DFT results

Within r2SCAN, an In atom (bonded to 5 O and 1 H; to 5 O without the defect; 2.34 Å from the defect) at interstitial H (charge -1; as H on metal; nearest metals Ga at 1.7 Å, In at 2.3 Å, Ga at 2.5 Å, Ga at 2.6 Å and Zn at 3.1 Å) in a-InGaZnO₄ cooled at a rate of 270 × 10¹² K/s (remark: not checked against measurements; a learned potential made the glass; usually not the lowest form at this charge; without the cell's charged background, about 0.2 eV higher per unit of positive charge; with the core hole its sign may differ) is found to have an In 1s binding energy shift in the initial-state approximation, relative to the In mean in the pristine film of 0.43 eV and an initial-state In 1s core-level binding energy shift relative to the same atom in the defect-free structure of 0.10 eV.